Simulation summary

r²SCAN+rVV10 run on orthorhombic CsBiCdTe3 in Cmcm, No. 63 finished: centre of gravity of the occupied Cd 4d states with respect to the top of the valence band = -8.18 eV, n(Te 5s) per atom summed over filled states = 1.9, centre of gravity of the occupied Te 5s states with respect to the top of the valence band = -10.13 eV, n(Te 5p) per atom summed over filled states = 4.8, centre of gravity of the occupied Te 5p states with respect to the top of the valence band = -1.50 eV
r²SCAN+rVV10 run on chalcostibite CuSbS2 in Pnma, No. 62 finished: centre of gravity of the occupied S 3p states with respect to the top of the valence band = -3.95 eV
r²SCAN+rVV10 run on Pm2TeS2 in P-3m1 finished: centre of gravity of the occupied S 3p states with respect to the top of the valence band = -2.47 eV
DFT (r2SCAN) run on orthorhombic Cu3PSe2S2 in Pmn21, No. 31 finished: centre of gravity of the occupied S 3p states with respect to the top of the valence band = -4.81 eV
r²SCAN+rVV10 run on monoclinic Tl2ZnCl4 in P21/m, No. 11 finished: centre of gravity of the occupied Cl 3p states with respect to the top of the valence band = -1.80 eV
r²SCAN+rVV10 run on triclinic CsKSiTe2S in P-1, No. 2 finished: centre of gravity of the occupied Te 5s states with respect to the top of the valence band = -9.85 eV, n(Te 5p) per atom summed over filled states = 4.8, centre of gravity of the occupied Te 5p states with respect to the top of the valence band = -1.06 eV, n(S 3p) per atom summed over filled states = 4.7, centre of gravity of the occupied S 3p states with respect to the top of the valence band = -3.30 eV
r²SCAN+rVV10 run on monoclinic Sb3TeCl7 in Cm, No. 8 finished: centre of gravity of the occupied Te 5p states with respect to the top of the valence band = -1.65 eV, n(Cl 3p) per atom summed over filled states = 5.4, centre of gravity of the occupied Cl 3p states with respect to the top of the valence band = -2.76 eV
r²SCAN+U+rVV10 run on monoclinic TlNiVBr6 in C2, No. 5 finished: centre of gravity of the occupied V 3d states with respect to the top of the valence band = -1.71 eV, n(Br 4p) per atom summed over filled states = 5.4, centre of gravity of the occupied Br 4p states with respect to the top of the valence band = -2.12 eV
r²SCAN+rVV10 run on TlCu2Br8 in P-1 finished: centre of gravity of the occupied Br 4p states with respect to the top of the valence band = -2.27 eV
DFT (r2SCAN) run on monoclinic Cm2SCl4 in C2/c, No. 15 finished: centre of gravity of the occupied Cl 3p states with respect to the top of the valence band = -2.42 eV
r²SCAN+rVV10 run on orthorhombic BaGa4Se7 in Pmn21, No. 31 finished: centre of gravity of the occupied Se 4p states with respect to the top of the valence band = -2.22 eV
r²SCAN+rVV10 run on monoclinic KThSb2Se6 in P21/c, No. 14 finished: centre of gravity of the occupied Sb 5s states with respect to the top of the valence band = -8.66 eV, n(Sb 5p) per atom summed over filled states = 2.5, n(Se 4p) per atom summed over filled states = 4.5, centre of gravity of the occupied Se 4p states with respect to the top of the valence band = -2.82 eV
r²SCAN+rVV10 run on monoclinic Rb3CeBi2Te6 in C2/m, No. 12 finished: centre of gravity of the occupied Bi 6s states with respect to the top of the valence band = -11.03 eV, n(Bi 6p) per atom summed over filled states = 2.5, n(Te 5s) per atom summed over filled states = 1.8, centre of gravity of the occupied Te 5s states with respect to the top of the valence band = -10.60 eV, n(Te 5p) per atom summed over filled states = 4.7, centre of gravity of the occupied Te 5p states with respect to the top of the valence band = -2.08 eV
r²SCAN+rVV10 run on trigonal Pu2H2Br3Cl in P3m1, No. 156 finished: centre of gravity of the occupied Br 4p states with respect to the top of the valence band = -3.48 eV, n(Cl 3p) per atom summed over filled states = 5.3, centre of gravity of the occupied Cl 3p states with respect to the top of the valence band = -4.31 eV
r²SCAN+rVV10 run on rhombohedral Sn2TeI2 in R-3m, No. 166 finished: centre of gravity of the occupied Te 5p states with respect to the top of the valence band = -2.75 eV, n(I 5p) per atom summed over filled states = 5.2, centre of gravity of the occupied I 5p states with respect to the top of the valence band = -2.81 eV
DFT (r2SCAN) run on rhombohedral Cu3PuSe3 in R-3, No. 148 finished: centre of gravity of the occupied Se 4p states with respect to the top of the valence band = -4.16 eV
r²SCAN+rVV10 run on trigonal SbTeCl in P3m1, No. 156 finished: centre of gravity of the occupied Te 5p states with respect to the top of the valence band = -2.35 eV, n(Cl 3p) per atom summed over filled states = 5.5, centre of gravity of the occupied Cl 3p states with respect to the top of the valence band = -3.11 eV
r²SCAN+rVV10 run on orthorhombic RbAgIBr6 in Imm2, No. 44 finished: centre of gravity of the occupied Br 4p states with respect to the top of the valence band = -2.04 eV
DFT (r2SCAN) run on tetragonal MgCdSi2As4 in I-4, No. 82 finished: centre of gravity of the occupied As 4p states with respect to the top of the valence band = -2.52 eV
r²SCAN+U+rVV10 run on triclinic CsPbMnCl6 in P1, No. 1 finished: centre of gravity of the occupied Mn 3d states with respect to the top of the valence band = -3.71 eV, n(Cl 3p) per atom summed over filled states = 5.5, centre of gravity of the occupied Cl 3p states with respect to the top of the valence band = -1.93 eV
r²SCAN+rVV10 run on LaCrTe3 in Pnma finished: centre of gravity of the occupied Te 5s states with respect to the top of the valence band = -11.49 eV, n(Te 5p) per atom summed over filled states = 4.5, centre of gravity of the occupied Te 5p states with respect to the top of the valence band = -3.14 eV
r²SCAN+rVV10 run on trigonal KLiThBr6 in P-31c, No. 163 finished: centre of gravity of the occupied Br 4p states with respect to the top of the valence band = -0.92 eV
r²SCAN+rVV10 run on rhombohedral RbBiSeS in R3m, No. 160 finished: centre of gravity of the occupied Se 4p states with respect to the top of the valence band = -1.41 eV, n(S 3p) per atom summed over filled states = 4.9, centre of gravity of the occupied S 3p states with respect to the top of the valence band = -1.60 eV
r²SCAN+rVV10 run on triclinic C8H20S2Si2 in P-1, No. 2 finished: centre of gravity of the occupied S 3p states with respect to the top of the valence band = -2.69 eV
r²SCAN+rVV10 run on La5AgTe8 in I-4 finished: centre of gravity of the occupied Te 5s states with respect to the top of the valence band = -10.36 eV, n(Te 5p) per atom summed over filled states = 4.5, centre of gravity of the occupied Te 5p states with respect to the top of the valence band = -2.02 eV
r²SCAN+rVV10 run on CsSb2Cl7 in P-1 finished: centre of gravity of the occupied Cl 3p states with respect to the top of the valence band = -1.95 eV
r²SCAN+rVV10 run on RbAgNpTe3 in Cmcm finished: centre of gravity of the occupied Np 5f states with respect to the top of the valence band = -0.88 eV, n(Te 5s) per atom summed over filled states = 1.7, centre of gravity of the occupied Te 5s states with respect to the top of the valence band = -10.23 eV, n(Te 5p) per atom summed over filled states = 4.6, centre of gravity of the occupied Te 5p states with respect to the top of the valence band = -1.67 eV
r²SCAN+rVV10 run on orthorhombic FrAgPuSe3 in Cmcm, No. 63 finished: centre of gravity of the occupied Se 4p states with respect to the top of the valence band = -2.09 eV
r²SCAN+rVV10 run on Rb2PbHgI6 in P1 finished: centre of gravity of the occupied Hg 5d states with respect to the top of the valence band = -6.33 eV, n(I 5p) per atom summed over filled states = 5.5, centre of gravity of the occupied I 5p states with respect to the top of the valence band = -1.31 eV
r²SCAN+rVV10 run on C2H10BGa in P212121 finished: centre of gravity of the occupied C 2p states with respect to the top of the valence band = -2.43 eV, n(H 1s) per atom summed over filled states = 0.9, centre of gravity of the occupied H 1s states with respect to the top of the valence band = -3.99 eV
r²SCAN+rVV10 run on trigonal TlZnInCl6 in P312, No. 149 finished: centre of gravity of the occupied In 5s states with respect to the top of the valence band = -6.78 eV, n(In 5p) per atom summed over filled states = 1.4, n(Cl 3p) per atom summed over filled states = 5.5, centre of gravity of the occupied Cl 3p states with respect to the top of the valence band = -2.10 eV
r²SCAN+U+rVV10 run on MnGe2Cl6 in C2/m finished: centre of gravity of the occupied Cl 3p states with respect to the top of the valence band = -2.56 eV